Crystal	System	Functional	Remark	net areal density of Mo atoms added per cycle at 400 °C [atoms/nm²]
thermal ALD of Mo on Mo(110) using MoO2I2 and Zn(C2H5)2	doses: 10 Pa for 2 s then 100 Pa for 10 s, with 5 s purges	a mean-field microkinetic model on optB88-vdW//rev-vdW-DF2 (worse than guessing on published processes)	this model missed its lab check; saturation is unsure, as dense layers rebuild the surface; no growth of Mo, with solid C favoured; that may be false, as this functional puts deposition too far uphill; not yet steady	0.00